Simulation summary

When Si-site Mn in β-trisilicon tetranitride (charge 0, spin 3/2, about Cs symmetry, nucleus: N with 2 Si at 1.69 to 1.72 Å and 1 Mn at 1.85 Å, 1.85 Å from the atom with the most spin, mean of 2 alike) is calculated with HSE06, the ¹⁴N HFC principal value A_ii (lowest in magnitude) is 0.42 MHz, the intermediate-magnitude principal value of the ¹⁴N hyperfine tensor is 1.85 MHz, the largest-magnitude principal component of the nitrogen-14 hyperfine interaction is 3.61 MHz and the core spin-polarisation contribution to the ¹⁴N Fermi contact term is -0.60 MHz.